First-principles data

We ran PBEsol+DMFT on the Co<sub>Fe</sub> defect in yttrium iron germanide YFe<sub>2</sub>Ge<sub>2</sub> [#139] (site fraction 1/10) and found that its largest lasting moment of a d shell in the paramagnet is 0.791 μB and its largest instantaneous moment of a d shell is 1.884 μB.
We ran r2SCAN+rVV10 on the (001) surface of Nb2WMo8 [C2/m] (20.4 Å film) and found that its surface energy is 3.67 J/m².
We ran r2SCAN on TiV3 [Cmcm] and found that its lattice constant a is 6.170 Å, its lattice constant b is 8.728 Å, its lattice constant c is 4.229 Å, its density is 5.854 g/cm³, its mean distance to the nearest neighbour is 2.562 Å and its shortest distance between two atoms is 2.528 Å.
We ran r2SCAN on VFeSb [P63/mmc] and found that its density of states within about 0.2 eV of the Fermi level is 1.210 states/eV per atom, its spin polarisation near the Fermi level is 11.06 % and its largest spin moment on one atom is 2.146 μB.
When a 2D sheet of hafnium tantalum selenide HfTaSe [#129] (1 layer thick) is calculated with rVV10 (remark: doubtful), the density of states within about 0.2 eV of the Fermi level is 0.681 states/eV per atom.
When the (100) surface of Sr2CoOsO6 [I4/m] (8.2 Å film) is calculated with HSE06, the work function is 4.91 eV.
When the neutral V<sub>Se</sub> defect (site 2 of 6) in Hf4 Pt1 Se6 Te4 [#156] (pure-element reservoirs, 45-atom supercell) is calculated with HSE06+D3(BJ) (remark: doubtful: it includes the strain energy of another functional's geometry), the defect formation energy is 4.46 eV.
When a 2D sheet of yttrium gallium iodide YGaI [#164] (2 ML) is calculated with optB88-vdW, the theoretical band gap is 0.00 eV.